Computed values

formula; case; method; remark; result
non-crystalline HfO2 with 6.7 surface OH groups per square nanometer; "(cyclopentadienyl)tris(dimethylamido)hafnium adsorbed on a full inhibitor layer of 1-hexyne (bound by BuCCH + OH* → C6H9* + H2O; 5.0 per nm²), lateral cell area: 1.19 nm²"; rev-vdW-DF2//r2SCAN+rVV10; "not checked against measurements; one patch of a glass that a learned potential made"; molecular adsorption energy (negative if bound) -0.75 eV
non-crystalline SiO2 with 4.1 surface OH groups per square nanometer; "tricarbonyl(trimethylenemethane)ruthenium adsorbed on a full inhibitor layer of octylphosphonic acid (bound by OctPO3H2 + OH* → PC8H18O3* + H2O; 4.1 per nm²), less one molecule per cell,, A = 1.45 nm², P = 10 Pa"; transition-state theory on ωB97M-V//r2SCAN+rVV10; "not checked against measurements; one patch of a glass that a learned potential made; the reference layer relaxed to a lower form; the slab has a lower form; with estimated vibrations"; lg θ_eq for molecular adsorption at 250 °C, with no reactions considered -8.5
bare TiN(100) slab; "reaction Y(MeCp)3 → C18H20Y* + H* (by C-H scission, on the surface's metal atoms; Y(MeCp)3 = tris(methylcyclopentadienyl)yttrium) at a full inhibitor layer of aniline (bound by aniline → C6H6N* + ½ H2; 4.5 per nm²), A = 1.78 nm², P = 10 Pa"; transition-state theory on rev-vdW-DF2//r2SCAN+rVV10; "not checked against measurements; a higher saddle may lie on the way; from a constrained structure, not a true saddle; with estimated vibrations"; "E_a(from adsorbed state, 250 °C) in the Arrhenius rate law 3.25 eV; log k (base 10, k in s⁻¹) for the surface reaction from the adsorbed state at 250 °C -18.0; log10 of the fraction of impinging molecules that react at 250 °C -32.7"
clean (111) facet of Cu; reaction Ru(acac)2(CO)2 → Ru(acac)(CO)2* + acac* (Ru(acac)2(CO)2 = bis(acetylacetonato)dicarbonylruthenium), A = 1.48 nm², P = 10 Pa; transition-state theory on rev-vdW-DF2//r2SCAN+rVV10; "this method missed its lab check on sticking probabilities; a higher saddle may lie on the way; the adsorbed molecule has a nearly broken bond; the product can fall back, so it assumes a further step that takes 1 s"; "log10 of the net rate per site in s⁻¹ at 150 °C, for this reaction in the absence of competing ones 1.0; log10 of the net rate per site in s⁻¹ at 250 °C, for this reaction in the absence of competing ones -1.9; log10 of the net rate per site in s⁻¹ at 350 °C, for this reaction in the absence of competing ones -3.9; log10 of the net rate per site in s⁻¹ at 450 °C, for this reaction in the absence of competing ones -5.2"